First-principles data

SbBrF8 (Pcca); r²SCAN+rVV10; formation energy: -1.89 eV per atom [lab value: SbBrF8 (phase not stated): formation enthalpy = -1773 kJ/mol, or -1.838 eV/atom]
C17H16O2 (P-1); r²SCAN+rVV10; mean Bader charge (C): 0.09 e; mean Bader charge (H): 0.05 e; mean Bader charge (O): -1.18 e
CuP2 (C2/c); DFT-r2SCAN; resistivity times mean free path along worst axis: 31.8 ×10⁻¹⁶ Ω m²
Au3PdCa2 (Pmm2); DFT-r2SCAN; formation energy: -0.70 eV per atom